(010)-oriented BeZnSe₂ surface (space group Pmc2₁), film thickness 19.8 Å by r²SCAN+D3(BJ) → electron affinity 2.87 eV
Co2Ni (space group I4/mmm) by PET-OMat-S (machine-learned potential) → lowest optical phonon at the zone centre (negative if imaginary) 176.8 cm⁻¹
dihafnium nitride (space group P3̄m1) by SevenNet-0 (machine-learned potential) → volume 15.4 Å³/atom
Pt₆Cu₅Al (space group C2/m) by HSE06 hybrid DFT → density of states within about 0.4 eV of the Fermi level 0.330 states/eV per atom
La₈GeTe₄S₃ (space group R3̄m), neutral Te self-interstitial, 32-atom supercell by DFT (PBEsol) → density of states within about 0.4 eV of the Fermi level 0.437 states/eV per atom
V₁₀Si₆C (space group P3̄1m), substitutional Nb impurity at the vanadium site (site 3 of 3), on 1 of 20 sublattice sites by vdW-DF2 → density of states within about 0.4 eV of the Fermi level 0.718 states/eV per atom
GaAlS2Se (space group Cm), (010) surface, 5.6 Å film by r²SCAN+rVV10 (remark: doubtful: the cells may differ in a second way, such as a distortion that only some of them made, so their differences needn't come from the stated change) → surface energy 0.66 J/m2
(100)-oriented YAgS₂ surface (space group C2/m), film thickness 13.0 Å by DFT (PBEsol) → ionization potential 5.07 eV
Mg6In2N (space group Fm-3m) by r2SCAN meta-GGA → density of states within about 0.2 eV of the Fermi level 0.423 states/eV per atom
Ba3Mg3Au6Zn2Cd (space group C2) by DFT-LDA (remark: doubtful: it includes the strain energy of another functional's geometry) → formation energy -0.50 eV/atom
silver chloride, film with its surfaces parallel to the (001) planes, slab thickness of about 8 Å by HSE06 hybrid DFT → ionization potential 6.26 eV
SnS (space group Amm2), Al substituting for Sn (4-fold site), 16.7% Al by HSE06 hybrid DFT (remark: doubtful: the cells may differ in a second way, such as a distortion that only some of them made, so their differences needn't come from the stated change) → density of states within about 0.4 eV of the Fermi level 0.183 states/eV per atom
MgCd₂Zn₄S₇ (space group Cm), neutral vacancy on the Cd sublattice (site 1 of 2), 28-atom simulation cell, with respect to the elemental phases by MACE-MPA-0 (machine-learned potential) → formation energy 3.38 eV
AgBS₂, film with its surfaces parallel to the (100) planes, thickness ≈ 13 Å, indices referred to the ordered cell, Se substituted for the outermost S by r2SCAN meta-GGA → electron affinity 4.18 eV
(100)-oriented PtCu₃Zn surface (space group C2/m), film thickness 8.2 Å by DFT (PBEsol) → surface energy 1.61 J/m2
(010)-oriented perovskite bismuth indate surface (space group Pna2₁), film thickness 11.3 Å by HLE16 → ionization potential 7.01 eV